{"compound": "RhAl", "space_group": "Pm-3m", "system": "Si migration by the vacancy mechanism, starting from Si on Rh's site and a vacancy of Rh, whose lowest pair has Si moved to Al's site", "method": "RPBE on r²SCAN geometries", "remark": "not checked against measurements; a lower resting form in this method isn't counted; an upper bound; activation energies built on it missed their lab check", "migration barrier (in all three dimensions) [eV]": 2.54, "top of the highest hop in which the guest moves (above the lowest guest-vacancy pair) [eV]": 0.70}
{"compound": "diffusion of the pair of substitutional B and a vacancy on Si sites along the (110) twin boundary in MnP-type NiSi", "method": "RPBE", "remark": "not checked against measurements; a path might leave an antisite behind", "migration barrier (along [001]) [eV]": 1.16, "migration barrier (along [1-10]) [eV]": 1.16, "migration barrier in the easiest direction minus the bulk's [eV]": 0.38, "migration barrier in the easiest direction minus the bulk's, plus the segregation energy [eV]": -0.49}
{"compound": "rutile tin dioxide", "system": "Ag hopping between interstitial positions, path: the lowest for long-range travel along one line, charge +1", "method": "PBEsol", "remark": "not checked against measurements", "migration barrier [eV]": 0.09, "migration volume (positive if pressure raises the barrier) [Å³]": 1.6, "slope of the migration barrier with tensile biaxial strain in the (001) plane [meV/%]": -29, "slope of the migration barrier with tensile strain under uniaxial stress along [100] (minimum over orientations) [meV/%]": -11, "slope of the migration barrier with tensile strain under uniaxial stress along [100] (maximum over orientations) [meV/%]": -1}
{"compound": "NbN", "space_group": "P-6m2", "system": "Rh migration by the vacancy mechanism, on Nb's site, paired with a vacancy of Nb", "method": "PBEsol on r²SCAN geometries", "remark": "not checked against measurements; activation energies built on it missed their lab check", "migration barrier (within the (001) plane) [eV]": 3.11, "upper bound on the migration barrier (in all three dimensions) [eV]": 3.75, "top of the highest hop in which the guest moves (above the lowest guest-vacancy pair) [eV]": 2.86}
{"compound": "diffusion of the pair of substitutional P and a vacancy on Si sites along the (131) twin boundary in C54 TiSi2", "system": "axes ordered a < b < c", "method": "RPBE", "remark": "not checked against measurements", "migration barrier (along [10-1]) [eV]": 1.68, "migration barrier (in the plane, perpendicular to [10-1]) [eV]": 1.68, "migration barrier in the easiest direction minus the bulk's [eV]": 1.08, "migration barrier in the easiest direction minus the bulk's, plus the segregation energy [eV]": -0.17}
{"compound": "zirconium disilicide", "space_group": "Cmcm", "system": "Be hopping between interstitial positions, c < a < b setting", "method": "RPBE on r²SCAN geometries", "remark": "not checked against measurements", "migration barrier (within the (010) plane) [eV]": 2.12, "upper bound on the migration barrier (in all three dimensions) [eV]": 3.36, "solution energy at the highest saddle (against bulk Be) [eV]": 3.00}
{"compound": "nickel disilicide", "space_group": "Fm-3m", "system": "Ga hopping between interstitial positions", "method": "RPBE on r²SCAN geometries", "remark": "not checked against measurements", "migration barrier (in all three dimensions) [eV]": 1.35, "solution energy at the highest saddle (against bulk Ga) [eV]": 4.81}
{"compound": "W", "space_group": "Pm-3n", "system": "Rh migration by the interstitial mechanism", "method": "RPBE on r²SCAN geometries", "remark": "not checked against measurements; activation energies built on it missed their lab check", "migration barrier (in all three dimensions) [eV]": 0.44}
{"compound": "tantalum nitride", "space_group": "P-6m2", "system": "Sn hopping between interstitial positions", "method": "optB86b-vdW on r²SCAN geometries", "remark": "not checked against measurements; a lower path may be missing", "migration barrier (within the (001) plane) [eV]": 4.27, "upper bound on the migration barrier (in all three dimensions) [eV]": 4.84, "solution energy at the highest saddle (against bulk Sn) [eV]": 18.81, "migration barrier as a true interstitial, never resting on a host atom's site [eV]": 2.56}
{"compound": "diffusion of the pair of substitutional W and a vacancy on Al sites in bulk θ-CuAl2", "method": "r2SCAN", "remark": "not checked against measurements", "migration barrier [eV]": 1.31}
{"compound": "diffusion of the interstitial N along the coincidence interface of NiAl(110) with N-terminated wurtzite AlN(000-1)", "system": "8:11 supercell match, relative rotation 12.4°, with the strain (3.7% and -2.7%) applied to AlN", "method": "r2SCAN", "remark": "this method missed its lab check; an idealized interface", "migration barrier (along [001]) [eV]": 1.94, "migration barrier (along [1-10]) [eV]": 1.94, "migration barrier in the easiest direction minus the bulk's [eV]": 1.40, "migration barrier in the easiest direction minus the bulk's, plus the segregation energy [eV]": -0.81}
{"compound": "zirconium nitride", "space_group": "Fm-3m", "system": "vacancy-mediated migration of Hf, replacing zirconium, with a zirconium-site vacancy as its partner", "method": "RPBE on r²SCAN geometries", "remark": "not checked against measurements; activation energies built on it missed their lab check", "migration barrier (in all three dimensions) [eV]": 4.24, "top of the highest hop in which the guest moves (above the lowest guest-vacancy pair) [eV]": 4.24}
{"compound": "zirconium carbide", "space_group": "Fm-3m", "system": "Si hopping between interstitial positions", "method": "RPBE on r²SCAN geometries", "remark": "not checked against measurements", "migration barrier (in all three dimensions) [eV]": 2.10, "solution energy at the highest saddle (against bulk Si) [eV]": 6.89}
{"compound": "diffusion of the interstitial H along the coincidence interface of Al3Sc(111) with two sheets of graphene", "system": "3:16 interface supercell, layers twisted by 30°, graphene lattice strained 1.8% and 1.8%", "method": "RPBE+D4", "remark": "the same calculation in r2SCAN missed its lab check; an idealized interface", "migration barrier (along [10-1]) [eV]": 0.94, "migration barrier (along [-12-1]) [eV]": 0.94, "migration barrier in the easiest direction minus the bulk's [eV]": 0.74, "migration barrier in the easiest direction minus the bulk's, plus the segregation energy [eV]": -0.35}
{"compound": "diffusion of the interstitial O along the coincidence interface of tetragonal WSi2(110) with Si-terminated 3C-SiC(111)", "system": "4:9 supercell match, relative rotation 0.2°, with the strain (-1.7% and -2.5%) applied to SiC", "method": "RPBE", "remark": "the same calculation in r2SCAN missed its lab check; an idealized interface", "migration barrier (along [-111]) [eV]": 1.97, "migration barrier (in the plane, perpendicular to [-111]) [eV]": 1.97, "migration barrier in the easiest direction minus the bulk's [eV]": 1.10, "migration barrier in the easiest direction minus the bulk's, plus the segregation energy [eV]": -2.99}
{"compound": "dinickel silicide", "space_group": "Pnma", "system": "vacancy-mediated migration of Ta, Ni sublattice, paired with V_Ni, lattice parameters b < a < c", "method": "RPBE on r²SCAN geometries", "remark": "not checked against measurements; activation energies built on it missed their lab check", "migration barrier (along [010]) [eV]": 1.58, "upper bound on the migration barrier (in all three dimensions) [eV]": 2.06, "top of the highest hop in which the guest moves (above the lowest guest-vacancy pair) [eV]": 1.36}